Computed values

At the HSE06 hybrid DFT level, a (010)-oriented orthorhombic Cd₂HgO₃ surface (Imm2, no. 44) (t_film = 16.2 Å) shows an EA of 5.5 eV. At the r2SCAN meta-GGA level, the (100) surface of TiV2N (P4/nmm) (6.0 Å film) shows a work function φ of 3.6 eV.